First-principles data

interstitial O defect near the a-Al2O3/β-Ga2O3 interface with (-201) orientation, 0.7 Å into the β-Ga2O3 from interface 1, bonded to 1 Al + 1 Ga + 1 O at charge +1, bonded to 3 Al at charge -2 | hybrid DFT (HSE06) (remark: one site in one model; the defect moves or rebonds away from this site; its depth differs with its charge; this method missed its lab check) | effective correlation energy U (charge 0) 2.03 eV | effective correlation energy U (charge -1) -0.46 eV
wurtzite GaN (P6_3mc), complex of Mn incorporated on the Ga sublattice and Be incorporated on the Ga sublattice, ground-state configuration in each charge state | DFT (r2SCAN) (remark: its two charges lie on unlike sites or axes; not checked against measurements) | transition level above valence band (0/-1) 1.27 eV | pressure coefficient of the transition level's height above the valence band (0/-1) 11 meV/GPa | pressure coefficient of the transition level's depth below the conduction band (0/-1) 24 meV/GPa
pristine Pt(111), ordered monolayer of the sulfonic acid C12H26O3S (R-SO3H → RSO3* + ½ H2, R = dodecyl), surface density 5 molecules per nm², 1 in each cell | optB88-vdW on rev-vdW-DF2 geometries (remark: not checked against measurements; noisy by about 0.05 eV) | work function of the uncoated surface 5.99 eV
zinc-blende AsGa, O incorporated on the As sublattice, total magnetic moment 1 μB for q = 0 and 0 μB for q = -1 | DD-r²SCAN (remark: one charge is never the lowest (negative U); one vibration describes it poorly; from an extrapolated curve; such values missed their lab check) | Huang Rhys factor (charge 0, from the geometry of charge -1) 65